Computed values

GGA-PBEsol gives C6MoTaW4 in P3m1 an average volume per atom of 12.6 Å³ per atom.